Simulation summary

Ni10Si2SeS3 (Amm2) by SG4 (remark: doubtful: it includes the strain energy of another functional's geometry) -> mixing energy relative to Ni5SiSe2 and Ni5SiS2 in the I4/mmm structure -0.831 meV/atom